DFT results

Formula  System  Theory  Theoretical band gap (at the transition state) [eV]
wurtzite Al0.83Sc0.17N with Y on 4.17% of the cation sites  stress-free, one quasi-random Al38Sc8Y2N48 cell, lowest unconstrained path found for polarization reversal in 48 formula units  HSE06 on r2SCAN+rVV10 geometries  4.35